Simulation summary

Calculations on the Ag-Zn-Al compound Ag5ZnAl2 (Pbam) with r2SCAN yield an Im ε_inter at ħω = 0.5 eV of 35, an Im ε_inter at ħω = 0.75 eV of 22, an Im ε_inter at ħω = 1 eV of 15, an Im ε_inter at ħω = 1.25 eV of 20, an Im ε_inter at ħω = 1.5 eV of 24 and an Im ε_inter at ħω = 2 eV of 24.

With r2SCAN, we obtain for Nb4Al (Fmmm) an Im ε_inter at ħω = 0.5 eV of 93, an Im ε_inter at ħω = 0.75 eV of 66, an Im ε_inter at ħω = 1 eV of 37, an Im ε_inter at ħω = 1.25 eV of 31, an Im ε_inter at ħω = 1.5 eV of 28 and an Im ε_inter at ħω = 2 eV of 25.

Calculations on Y6CO2N3 (C2/m) with r2SCAN yield an Im ε_inter at ħω = 0.5 eV of 6.9, an Im ε_inter at ħω = 0.75 eV of 1.6, an Im ε_inter at ħω = 1 eV of 0.68, an Im ε_inter at ħω = 1.25 eV of 0.37, an Im ε_inter at ħω = 1.5 eV of 0.46 and an Im ε_inter at ħω = 2 eV of 3.3.

Calculations on Y2AuIn (Amm2) with r2SCAN yield an Im ε_inter at ħω = 3 eV of 6.4 and an Im ε_inter at ħω = 5 eV of 8.0.

With r2SCAN, we obtain for Ca3Mg2Rh (C2/c) an Im ε_inter at ħω = 0.5 eV of 70, an Im ε_inter at ħω = 0.75 eV of 44, an Im ε_inter at ħω = 1 eV of 27, an Im ε_inter at ħω = 1.25 eV of 18, an Im ε_inter at ħω = 1.5 eV of 13 and an Im ε_inter at ħω = 2 eV of 11.

Calculations on the strontium aluminum germanide SrAlGe3 (I4mm) with r2SCAN yield an Im ε_inter at ħω = 3 eV of 22 and an Im ε_inter at ħω = 5 eV of 6.1.

With r2SCAN+rVV10, we obtain for HgTe (F-43m) an Im ε_inter at ħω = 0.5 eV of 4.3, an Im ε_inter at ħω = 0.75 eV of 4.3, an Im ε_inter at ħω = 1 eV of 4.5, an Im ε_inter at ħω = 1.25 eV of 5.1, an Im ε_inter at ħω = 1.5 eV of 6.4 and an Im ε_inter at ħω = 2 eV of 14.

With r2SCAN, we obtain for the Sr-Ca-Pd compound SrCaPd (P21/c) an Im ε_inter at ħω = 0.5 eV of 62, an Im ε_inter at ħω = 0.75 eV of 47, an Im ε_inter at ħω = 1 eV of 29, an Im ε_inter at ħω = 1.25 eV of 20, an Im ε_inter at ħω = 1.5 eV of 15 and an Im ε_inter at ħω = 2 eV of 7.4.

With r2SCAN, we obtain for Ni4La2GeAs3 (P-4m2) an Im ε_inter at ħω = 3 eV of 10 and an Im ε_inter at ħω = 5 eV of 8.5.

With r2SCAN, we obtain for the titanium niobium nickel silicide TiNbNi2Si4 (P4mm) an Im ε_inter at ħω = 3 eV of 15 and an Im ε_inter at ħω = 5 eV of 13.

With r2SCAN, we obtain for the nickel platinum silicide NiPtSi2 (P21/m) an Im ε_inter at ħω = 3 eV of 15 and an Im ε_inter at ħω = 5 eV of 12.

With r2SCAN, we obtain for the V-W-Rh compound V2WRh9 (P4/mmm) an Im ε_inter at ħω = 3 eV of 24 and an Im ε_inter at ħω = 5 eV of 6.5.